With DFT-r2SCAN, we obtain for a Na<sub>Sr</sub> center in tetragonal strontium titanium oxide (I4/mcm, tetragonal) (1 in 8) (remark: doubtful: the moment doesn't fit the electron count, so bands are partly filled on this k-mesh) a net spin moment of the cell of 0.593 μB and a largest spin moment on one atom of 0.037 μB.

With r2SCAN+rVV10, we obtain for a S<sub>Te</sub> center (site 4 of 4) in Mo<sub>3</sub>VSe<sub>4</sub>Te<sub>4</sub> (P3m1, trigonal) (8.33% S) a net spin moment of the cell of 2.982 μB and a largest spin moment on one atom of 1.097 μB.

With DFT-r2SCAN, we obtain for a Bi<sub>Zn</sub> center in ZnAl<sub>2</sub>GeN<sub>4</sub> (I-42m, tetragonal) (1 in 5) (remark: doubtful: the moment doesn't fit the electron count, so bands are partly filled on this k-mesh) a net spin moment of the cell of 0.528 μB and a largest spin moment on one atom of 0.047 μB.

With DFT-r2SCAN, we obtain for a neutral Zr<sub>i</sub> center in Zr<sub>2</sub>TiGeO<sub>8</sub> (I-4, tetragonal) (24-atom cell) a net spin moment of the cell of 0.000 μB.